When Ag3In2GaO6 (C2/m) is calculated with HSE06 hybrid DFT (remark: doubtful: it includes the strain energy of another functional's geometry), the formation energy referenced to the R-3m phases of AgInO2 and AgGaO2 is 14.09 meV/atom.